Computed values

MgAu, (110) film, about 9 Å thick, with Cd for the outermost Mg
functional: DFT (PBEsol)
density of states N(E) averaged over approximately EF ± 0.2 eV: 0.332 states/eV per atom

La2PI2 (P-3m1)
functional: optB88-vdW
density of states N(E) averaged over approximately EF ± 0.2 eV: 0.356 states/eV per atom

ZrTiSi4 (F222), (110) surface, 6.4 Å film
functional: DFT (PBEsol)
density of states N(E) averaged over approximately EF ± 0.2 eV: 0.521 states/eV per atom

trigonal ZrTe₂ (P-3m1, #164), atomically thin sheet, 3 layers
functional: DFT-LDA
density of states N(E) averaged over approximately EF ± 0.2 eV: 0.336 states/eV per atom

hexagonal TiCrP(10-10) surface (P-62m, #189), 11.1 Å film
functional: DFT (PBE)
remark: doubtful
density of states N(E) averaged over approximately EF ± 0.2 eV: 0.815 states/eV per atom

orthorhombic BaCoMnGe₂(010) surface (Fdd2, #43), 5.3 Å film
functional: DFT (r2SCAN)
remark: doubtful
density of states N(E) averaged over approximately EF ± 0.2 eV: 0.700 states/eV per atom
spin polarization P close to the Fermi level: -12.96 %

orthorhombic PdNiGaAs(010) surface (Pmn2₁, #31), 16.9 Å film
functional: r²SCAN+rVV10
density of states N(E) averaged over approximately EF ± 0.2 eV: 0.425 states/eV per atom

L12 Fe3Pt (Pm-3m), (111) surface, 6.4 Å film
functional: WC
density of states N(E) averaged over approximately EF ± 0.2 eV: 1.284 states/eV per atom
spin polarization P close to the Fermi level: -59.55 %
highest spin magnetic moment among all atomic sites: 2.715 Bohr magnetons

tetragonal MgHg₂(101) surface (I4/mmm, #139), 10.5 Å film
functional: DFT (PBE)
remark: doubtful
density of states N(E) averaged over approximately EF ± 0.2 eV: 0.365 states/eV per atom

CaF2-type NiSi₂(111) surface, 12.6 Å film
functional: DFT (PBE)
density of states N(E) averaged over approximately EF ± 0.2 eV: 0.320 states/eV per atom

hexagonal Ge(0001) surface (P6₃/mmc, #194), 17.4 Å film
functional: DFT (PBEsol)
density of states N(E) averaged over approximately EF ± 0.2 eV: 0.378 states/eV per atom

orthorhombic AuIn₄(110) surface (Ccce, #68), 11.1 Å film
functional: DFT (PBEsol)
remark: doubtful
density of states N(E) averaged over approximately EF ± 0.2 eV: 0.372 states/eV per atom

hexagonal Ni₃Sn (P6₃/mmc, #194)
functional: DFT (PBE)
remark: doubtful
density of states N(E) averaged over approximately EF ± 0.2 eV: 0.584 states/eV per atom

orthorhombic Ru₃Rh(001) surface (Cmcm, #63), 4.3 Å film
functional: DFT (PBEsol)
density of states N(E) averaged over approximately EF ± 0.2 eV: 1.445 states/eV per atom

trigonal Co₂NiSi₆(11-20) surface (P-3m1, #164), 7.5 Å film
functional: DFT (r2SCAN)
density of states N(E) averaged over approximately EF ± 0.2 eV: 0.489 states/eV per atom

tetragonal Hf₂RuNi(110) surface (P4/mmm, #123), 4.5 Å film
functional: DFT (PBEsol)
density of states N(E) averaged over approximately EF ± 0.2 eV: 0.611 states/eV per atom

hexagonal CoAg (P-6m2, #187)
functional: DFT (PBE)
remark: doubtful
density of states N(E) averaged over approximately EF ± 0.2 eV: 1.008 states/eV per atom

L10 NiFe(110) surface (P4/mmm, #123), 10.7 Å film
functional: DFT (PBE)
remark: doubtful: the k-mesh, or the interpolation on it, may be too coarse
density of states N(E) averaged over approximately EF ± 0.2 eV: 0.973 states/eV per atom
spin polarization P close to the Fermi level: -50.85 %

CaGa2Sb2 (R-3m), (11-20) surface, 6.5 Å film
functional: DFT (PBE)
remark: doubtful
density of states N(E) averaged over approximately EF ± 0.2 eV: 0.145 states/eV per atom

TaNbAsP (Imm2), (100) surface, 10.1 Å film
functional: PW91
density of states N(E) averaged over approximately EF ± 0.2 eV: 0.565 states/eV per atom

trigonal PtSeTe (P3m1, #156)
functional: optB88-vdW
density of states N(E) averaged over approximately EF ± 0.2 eV: 0.313 states/eV per atom

hexagonal Re₃N (P-6m2, #187)
functional: rev-vdW-DF2
density of states N(E) averaged over approximately EF ± 0.2 eV: 0.448 states/eV per atom
avg. Fermi velocity vF: 5.958 10⁵ m/s

RuNi2Al3 (Cmmm), (100) surface, 6.1 Å film
functional: DFT (PBEsol)
density of states N(E) averaged over approximately EF ± 0.2 eV: 0.623 states/eV per atom

AgCuNiSn (F-43m)
functional: DFT-LDA
density of states N(E) averaged over approximately EF ± 0.2 eV: 0.423 states/eV per atom
avg. Fermi velocity vF: 7.826 10⁵ m/s